Computed values

Compound & Case & Theory & Remark & net spin magnetization summed over all B sites [electrons] & net spin magnetization summed over all H sites [electrons] & net spin magnetization summed over all Mg sites [electrons] & net spin magnetization summed over all N sites [electrons] \\
\hline
c-BN & H_i-Mg_B, charge -1, spin 1/2, about C3v symmetry & r2SCAN on HSE06 geometries & this charge is never the stable one & 0.10 & 0.50 & 0.01 & 0.38 \\